Calculations on Li2LaBiTe4 (space group P2/m) with PET-MAD-S 1.6 (machine-learned potential) yield a bulk modulus B_0 of 33 GPa.
Calculations on W2P (space group I4/mcm) with HSE12s yield a minimum optical phonon frequency ω_min at the Γ point (imaginary modes negative) of 94.74 cm⁻¹.